CuCo2(PO4)2 (space group P-1) by r²SCAN+U shifted to the HSE06 gap → long-wavelength limit of the optical refractive index n_∞ 1.77, high-frequency dielectric constant 3.13, real refractive index (589 nm) 1.80, Δn (long-wavelength limit) 0.131, birefringence at 589 nm 0.160, Abbe no. 30
C14H10BrN3O3 (space group P1, triclinic) by r²SCAN+rVV10 shifted to the HSE06 gap → long-wavelength limit of the optical refractive index n_∞ 1.89, high-frequency dielectric constant 3.59, real refractive index (589 nm) 2.00, Δn (long-wavelength limit) 0.659, birefringence at 589 nm 0.819, Abbe no. 9.2
Tl2CuCdBr6 (space group I4/m) by r²SCAN+rVV10 shifted to the HSE06 gap → long-wavelength limit of the optical refractive index n_∞ 2.29, high-frequency dielectric constant 5.23, real refractive index (589 nm) 2.28, Δn (long-wavelength limit) 0.206, birefringence at 589 nm 0.395, photon energy hν at the 1 per micron onset of direct absorption 1.78 eV
lithium manganese chromium sulfide (Li3MnCr2S6) (space group C2/m, monoclinic) by r²SCAN shifted to the HSE06 gap → long-wavelength limit of the optical refractive index n_∞ 2.97, high-frequency dielectric constant 8.79, real refractive index (589 nm) 2.97, Δn (long-wavelength limit) 0.466, birefringence at 589 nm 0.689, photon energy hν at the 1 per micron onset of direct absorption 0.91 eV